Simulation summary

Ba2Sr2Zn [I4/mmm]
functional: DFT (PBEsol)
near-Fermi-level density of states (DOS, window half-width ≈ 0.2 eV): 1.161 states/eV per atom

cubic Ga1 Ti3 [Pm-3m]
functional: DFT-LDA
near-Fermi-level density of states (DOS, window half-width ≈ 0.2 eV): 0.982 states/eV per atom

Ti2TaFe [P4/mmm], (110) surface, 10.5 Å film
functional: DFT (PBEsol)
near-Fermi-level density of states (DOS, window half-width ≈ 0.2 eV): 0.967 states/eV per atom

tetragonal Cu1 Ir1(110) surface [P4/nmm], 7.7 Å thick
functional: DFT (PBEsol)
near-Fermi-level density of states (DOS, window half-width ≈ 0.2 eV): 1.107 states/eV per atom